Computed values

With transition-state theory on rev-vdW-DF2//r2SCAN+rVV10 (no better than guessing on published processes), we obtain for the initial uptake of tetraisopropoxohafnium with no inhibitor on WO₃ (amorphous, OH: 4.1 nm⁻², W native oxide model) vs SiO₂ (amorphous, OH: 4.1 nm⁻²) (precursor pressure of 10 Pa) (remark: this method missed its lab check on sticking probabilities; first steps on ideal surfaces, not a film's selectivity; one patch of a glass that a learned potential made; the slab has a lower form; this approach missed its lab check on selectivity; uptake on oxidised W may be too high) a decimal log of the ratio of uptake rates on oxidized W and on SiO₂ at 150 °C of 0.0, a decimal log of the ratio of uptake rates on oxidized W and on SiO₂ at 250 °C of 0.0 and a decimal log of the ratio of uptake rates on oxidized W and on SiO₂ at 350 °C of 0.2.